{"formula": "CaLaAgSi3", "sg": "Fmmm", "case": "Sb substituting for Si (site 1 of 2), 1 in 12", "xc": "HISS", "electronic density of states near the Fermi level (within about 0.4 eV) [states/eV per atom]": 0.304}
{"formula": "V7Ni6", "sg": "R-3m, rhombohedral", "case": "Nb_V defect (6-fold site), substitution level 1/28", "xc": "r²SCAN", "cell length a [Å]": 4.655, "c-axis lattice parameter [Å]": 24.96, "avg. dopant–NN distance (6 neighbors) [Å]": 2.446, "volume change per atom [%]": 0.916}
{"formula": "Sr2Rh2Ga3", "sg": "C2/m, monoclinic", "case": "Pd_Rh defect, substitution level 1/8", "xc": "HSE06", "remark": "doubtful: it includes the strain energy of another functional's geometry", "substitution energy [eV]": -0.18}
{"formula": "Mg2MnCl6", "sg": "C2/m, monoclinic", "xc": "HISS", "calculated VBM–CBM gap [eV]": 5.90}